Calculated properties

Compound; Symmetry; Functional; Formation energy per atom [eV atom⁻¹]
orthorhombic ZnRb₂H₄; Pnma; r2SCAN; -0.33
trigonal Sn₂In₅Sc₃Zn₂O₁₈; P3; r2SCAN; -2.28